According to PBEsol, Pt2Ni (Immm) (spins alternating (110) planes) has an average DOS within approximately ±0.4 eV of the Fermi level of 1.774 states/eV per atom, a largest local magnetic moment (spin contribution) of 0.002 μB and a relative energy E_rel (FM-initialized state taken as zero) of 19.99 meV per Ni atom.
According to HSE06, Zn3SeTe2 (C222) (+1.5% biaxial strain in the (001) plane, other dimensions held) has a theoretical direct gap Eg,dir of 1.026 eV, a mh* (harmonic average over directions) of 0.310 mₑ, an energy difference ΔE with respect to the unstrained lattice of 3.799 meV/atom and a direction-averaged in-plane stress σip (positive for tension) of 1.788 GPa.